DFT results

formula  symmetry  case  theory  number of vacant C sites left  number of vacant Si sites left  number of atoms left out of place (interstitial, shifted or on another element's site)  number of atoms that took a like atom's site  final distance of the struck atom from its site [Å]
SiC (silicon carbide)  P6₃mc  Si PKA, 4H phase, one MD run in a 192-atom cell at 0 K, primary knock-on atom at one of the nonequivalent lattice sites with 4 carbon neighbours, launched with 27.1 eV roughly 3° from [101̄0] and 17° from head-on with a bonded atom, its line of flight missing the carbon atom 1.8 Å ahead by 0.5 Å  r²SCAN molecular dynamics  1  0.00  2  0.00  0.2